DFT results

BH2* on Ru(10-15) / rev-vdW-DF2 / shortest B–Ru bond length between adsorbate and surface: 2.15 Å / shortest H–Ru bond length between adsorbate and surface: 1.89 Å / longest B-H bond length in the adsorbate: 1.35 Å